Simulation summary

* tetragonal cesium tin arsenide CsSn₂As₃ [P4̄m2]: DFT-HSE06 mass per unit volume 5.14 g/cc, E_hull (compound itself excluded from the hull) 171 meV atom⁻¹